DFT results

Mo2S6W, atomically thin sheet, biaxial strain ε∥ = +0.8% by CHGNet 0.3.0+D3(BJ) (machine-learned potential) => energy relative to the unstrained cell 1.834 meV/atom, mean in-plane stress, positive in tension 1.263 N/m
Ir3Ni2RuSi3 in P3m1, uniaxial [0001] strain of -3%, laterally clamped by PET-OMAD-S (machine-learned potential) => energy relative to the unstrained cell 10.38 meV/atom, uniaxial stress, positive in tension -7.924 GPa
MgO3Si in R3c, under biaxial strain of +2.4% in the (0001) plane, other dimensions fixed by rigid-ion Morse (force field) => energy relative to the unstrained cell 17.36 meV/atom, mean in-plane stress, positive in tension 12.05 GPa
AgAsClIn in P3m1, (0001) in-plane biaxial strain of +1% by DFT (PBEsol) => energy relative to the unstrained cell 1.364 meV/atom, mean in-plane stress, positive in tension 0.793 GPa
FeSi-type MnSi, uniaxial [110] strain of +3%, laterally clamped by PET-OMat-S (machine-learned potential) => energy relative to the unstrained cell 9.747 meV/atom, uniaxial stress, positive in tension 8.669 GPa
Mo4S4SeTe3 in P3m1, (0001) in-plane biaxial strain of -0.5% by rev-vdW-DF2 => energy relative to the unstrained cell 0.752 meV/atom, mean in-plane stress, positive in tension -1.051 GPa
Al7Co in P2/m, (001) in-plane biaxial strain of +3% by PET-OMAD-S (machine-learned potential) => energy relative to the unstrained cell 12.19 meV/atom, mean in-plane stress, positive in tension 4.015 GPa
IrPdGeSi in Pm, -2.4% biaxial strain in the (100) plane by DFT-LDA (remark: doubtful) => energy relative to the unstrained cell 16.73 meV/atom
In3Ga2AlP6 in Cm, -1% uniaxial strain along [100] by PET-MAD-S 1.6+D3(BJ) (machine-learned potential) => energy relative to the unstrained cell 0.885 meV/atom, uniaxial stress, positive in tension -1.251 GPa
MoO12W3 in Pmmm, -1% [100] uniaxial strain by CHGNet 0.3.0 (machine-learned potential) => energy relative to the unstrained cell 2.117 meV/atom, uniaxial stress, positive in tension -4.838 GPa
Au7InO4 in C2/m, (100) in-plane biaxial strain of +2% by TPSS => energy relative to the unstrained cell 0.753 meV/atom, mean in-plane stress, positive in tension 0.324 GPa
HfO4Si in Cmmm, (100) in-plane biaxial strain of +1.2% by DFT (PBE) => energy relative to the unstrained cell 4.180 meV/atom, mean in-plane stress, positive in tension 5.620 GPa
CHf3N3Ti in P4mm, (110) in-plane biaxial strain of -2% by MACE-MPA-0 (machine-learned potential) => energy relative to the unstrained cell 18.27 meV/atom, mean in-plane stress, positive in tension -13.55 GPa
MnS4Sr2 in I4/mmm, under biaxial strain of +3.6% in the (001) plane, other dimensions fixed by PET-OMat-S (machine-learned potential) => energy relative to the unstrained cell 19.66 meV/atom, mean in-plane stress, positive in tension 3.476 GPa
Al4Ni3Pt in R3, -0.5% [0001] uniaxial strain by PET-OMAD-S (machine-learned potential) => energy relative to the unstrained cell 0.189 meV/atom, uniaxial stress, positive in tension -0.933 GPa
Cd2SeTe in R3m, (0001) in-plane biaxial strain of +1% by PBE+D3(BJ) => energy relative to the unstrained cell 1.442 meV/atom, mean in-plane stress, positive in tension 0.709 GPa